At the HSE level, the sodium lanthanum sulfide NaLaS2 (space group Cmmm, orthorhombic) shows a heat of formation of -2.02 eV/atom.

At the r²SCAN+rVV10 level, GaI (space group Pnma) shows an atomic volume of 31.4 Å³ per atom.

At the HSE level, the strontium gold thorium oxide SrAu2ThO4 (space group P2/m, monoclinic) shows an atomic volume of 19.1 Å³ per atom.

According to r²SCAN, Mg2MnBN3 (space group P4/mmm) has a maximum magnetic moment on an individual atom of 3.98 μ_B, a magnetisation μ0M of 0.00 T, a magnitude of the spin polarization at the Fermi level of 0.0 % and a lowest energy among non-FM spin configurations, referenced to FM of -7.9 meV per magnetic atom.

According to r²SCAN, TlCr(SO4)2 (space group C2/m, monoclinic) has a heat of formation of -1.66 eV/atom.

According to r²SCAN+rVV10, the sodium magnesium antimonide NaMgSb (space group F-43m, cubic) has a crystallographic density Dx of 3.40 g cm⁻³, a decomposition energy ΔEd (compound minus competing phases) of 69 meV per atom and an E_coh per atom of 2.49 eV/atom.

At the r²SCAN level, Hf6OsGa2 intermetallic (space group P-62m, hexagonal) shows a calculated band-gap energy of 0.00 eV.

According to HSE, K3InP2 (space group Ibam) has a heat of formation of -0.45 eV/atom.